Calculated properties

- ZrPd$_2$Au (I4/mmm, No. 139), (112) face: RPBE adsorption energy of C by RPBE 3.48 eV, adsorption energy of O by RPBE -0.57 eV, adsorption energy of C less that of O by RPBE 4.04 eV
- Ni$_7$Sb$_2$ (C2/m, No. 12), (310) face: RPBE adsorption energy of C by RPBE 1.77 eV, adsorption energy of O by RPBE 0.30 eV, adsorption energy of C less that of O by RPBE 1.47 eV
- Pd$_6$Si$_2$P (P$\bar{6}$2m, No. 189), (11$\bar{2}$1) face: RPBE adsorption energy of C by RPBE 3.33 eV, adsorption energy of CH3 by RPBE 0.63 eV, adsorption energy of C less that of CH3 by RPBE 2.70 eV
- LaIrZnSn$_2$ (P4/nmm, No. 129), (001) face: RPBE adsorption energy of C by RPBE 3.41 eV, adsorption energy of CH3 by RPBE 0.76 eV, adsorption energy of C less that of CH3 by RPBE 2.66 eV
- LaPt2Si (Cmcm), (010) surface: RPBE adsorption energy of C by RPBE 3.75 eV, adsorption energy of CH3 by RPBE 0.41 eV, adsorption energy of C less that of CH3 by RPBE 3.34 eV
- Rh4Ga5 (C2/m), (010) surface: RPBE adsorption energy of C by RPBE 3.23 eV, adsorption energy of CH3 by RPBE 0.98 eV, adsorption energy of C less that of CH3 by RPBE 2.24 eV
- PdGa$_2$ (Fm$\bar{3}$m, No. 225), (111) face: RPBE adsorption energy of C by RPBE 4.01 eV, adsorption energy of CH3 by RPBE 0.75 eV, adsorption energy of C less that of CH3 by RPBE 3.25 eV
- Ni$_{2}$P$_{2}$Tm (103) (I4/mmm): RPBE adsorption energy of C by RPBE 3.20 eV, adsorption energy of CH3 by RPBE 1.04 eV, adsorption energy of C less that of CH3 by RPBE 2.16 eV